Calculations on AlBiFe2O6 in C2/m with DFT (PBE) (remark: not the ground state; doubtful: it includes the strain energy of another functional's geometry) yield an E_form of -1.20 eV atom⁻¹. With WC, we obtain for SnO2 in P6222 a me* of 0.36 m0. As measured, SnO2 (P42/mnm) has an electron mass of 0.3 m_e (density-of-states). With DFT (PBEsol), we obtain for NiSbYb half-Heusler (+2.4% biaxial strain in the (001) plane) (remark: doubtful) an average DOS within approximately ±0.2 eV of the Fermi level of 1.011 states/eV per atom and a Fermi velocity averaged over the Fermi surface of 3.047 10⁵ m/s. Calculations on TaNb4N5 in Amm2 (+1.6% biaxial strain in the (001) plane) with DFT (PBEsol) yield a cell volume per atom of 10.9 Å³/atom. With LDA+U, we obtain for MgNiO2 in R-3m a largest atomic spin magnetic moment of 1.756 μ_B. Calculations on ordered Na0.5Li0.5AsF6 in R-3m (at 1.5 GPa) with DFT (PBE) yield an a of 5.448 angstrom, a unit-cell edge length c of 27.63 angstrom, a density of 2.861 g/cc, an avg. NN distance rNN of 1.811 angstrom, a shortest F nearest-neighbour distance of 1.763 angstrom and a d_max from F to its first coordination shell of 1.766 angstrom. With LDA+U, we obtain for Fe2O9Se3 in P63/m (+1.5% uniaxial strain along [0001]) (remark: not the ground state) a largest atomic spin magnetic moment of 4.105 μ_B. With vdW-DF2, we obtain for ordered Mg0.5Hg0.5Se in P3m1 a calculated smallest direct gap of 0.183 eV.